Computed values

Calculations on SrRuIr2B2 (Cmmm) (no spin) with r²SCAN yield a density of 12.08 g/cm³, a cohesive energy of 6.26 eV/atom and a states at Fermi level of 0.41 per eV per atom.